Calculated properties

C16 Zr2Ni [I4/mcm], +2.25% uniaxial strain along [110], other dimensions held | DFT (PBEsol) | density of electronic states g(E) within roughly 0.2 eV on either side of the Fermi level: 1.074 states/eV per atom | strain energy per atom: 4.524 meV atom⁻¹ | uniaxial stress σ (positive in tension): 3.510 GPa
Ce1 Co1 Si2 [Cmcm, orthorhombic] | MS1 | density of electronic states g(E) within roughly 0.2 eV on either side of the Fermi level: 0.930 states/eV per atom | electron spin polarization in an energy window around EF: 59.39 % | largest local magnetic moment (spin contribution): 0.709 μ_B
Ru3 W1 [P63/mmc, hexagonal] | DFT (PBEsol) | density of electronic states g(E) within roughly 0.2 eV on either side of the Fermi level: 1.034 states/eV per atom
Bi2O2Te [I4/mmm], +1.6% biaxial strain in the (110) plane | r2SCAN+D4 | density of electronic states g(E) within roughly 0.2 eV on either side of the Fermi level: 0.041 states/eV per atom
Al3 Cu1 Ge2 Mg3 [P-62m, hexagonal] | SCAN+rVV10 | density of electronic states g(E) within roughly 0.2 eV on either side of the Fermi level: 0.290 states/eV per atom
Bi2 Ca2 O2 Pb3 [P-4m2, tetragonal] | vdW-DF3-opt2 | density of electronic states g(E) within roughly 0.2 eV on either side of the Fermi level: 0.062 states/eV per atom
Rh2 Sc1 Zr1 [Fm-3m, cubic] | DFT (PBEsol) | density of electronic states g(E) within roughly 0.2 eV on either side of the Fermi level: 0.779 states/eV per atom | avg. Fermi velocity vF: 4.257 10⁵ m/s | Drude plasma energy ħω_p averaged over directions: 5.530 eV | direction-averaged ρλ: 8.434 10⁻¹⁶ Ω m²
Al1 Mn2 Pb1 [I4mm, tetragonal], same cell size and shape as Mn2AlGe | DFT (PBEsol) | density of electronic states g(E) within roughly 0.2 eV on either side of the Fermi level: 0.584 states/eV per atom | avg. Fermi velocity vF: 2.124 10⁵ m/s
C1 Ge2 Si1 [P-4m2, tetragonal], at 6 gigapascals | DFT-LDA | density of electronic states g(E) within roughly 0.2 eV on either side of the Fermi level: 0.061 states/eV per atom
BaGa [Cmcm] | optB88-vdW | density of electronic states g(E) within roughly 0.2 eV on either side of the Fermi level: 1.281 states/eV per atom | avg. Fermi velocity vF: 2.659 10⁵ m/s
Cu3 S2 Te2 Ti1 [Cmm2, orthorhombic] | HSE06 hybrid DFT | density of electronic states g(E) within roughly 0.2 eV on either side of the Fermi level: 0.199 states/eV per atom
Al3 Cu2 [P-3m1, trigonal] | DFT-LDA | density of electronic states g(E) within roughly 0.2 eV on either side of the Fermi level: 0.267 states/eV per atom